According to r2SCAN with a full core hole, an O atom (neighbours Ga at 1.85 Å (which has 4 O), Zn at 1.90 Å (4 O), Zn at 2.07 Å (5 O)) in amorphous InGaZnO4 (cooled at 3 K/ps) (defect-free, quenched sample 5, 1 eV broadening, energy scale calibrated to ZnO's measured peak) (remark: not checked against measurements; a learned potential made the glass) has a peak cross-section of the O K-edge absorption (1st of 3 peaks) of 1.41 Mb, a peak cross-section of the O K-edge absorption (2nd of 3 peaks) of 0.54 Mb and a peak cross-section of the O K-edge absorption (3rd of 3 peaks) of 0.46 Mb.